{"formula": "ZrMoS2Te2", "sg": "Cm", "case": "Ta_Zr, 25% Ta doping", "xc": "PBEsol+DMFT", "largest local d moment surviving at long times in the paramagnet [Bohr magnetons]": 0.294, "largest instantaneous d-shell magnetic moment [Bohr magnetons]": 1.807}